Calculations on K3Na3Sb2O8 in P2 with DFT (r2SCAN) (remark: doubtful: it includes the strain energy of another functional's geometry) yield a formation energy referenced to the P2/c phases of K3SbO4 and Na3SbO4 of 51.11 meV per atom.